First-principles data

formula; space group; case; functional; remark; result
ZrTiSn4; F222; (311) surface; r2SCAN meta-GGA; on the TiSn2 side of (311), next to Sn and Ti; energy of dissociatively adsorbed H2 with adjacent fragments, using the r²SCAN functional -0.10 eV
Bi6Al5IrW6O36; P321; -; HSE06 hybrid DFT; -; theoretical E_gap with SO coupling 2.03 eV